Simulation summary

With HSE06 on r2SCAN geometries, we obtain for a Zn atom (bonded to 4 O; 2.78 Å from the defect) at interstitial H (charge -1; as a hydroxyl; nearest metals Ga at 2.4 Å, Zn at 2.6 Å, Zn at 2.7 Å, Zn at 2.8 Å and Zn at 2.8 Å) in amorphous Ga-Zn-O with Ga:Zn = 1:5 (remark: such values missed their lab check; a learned potential made the glass; metals trap two of the electrons, and in HSE06 such forms are almost never as stable as charge +1; includes a lasting rearrangement of the glass) a QCC C_Q for Zn-67 of 27.9 MHz.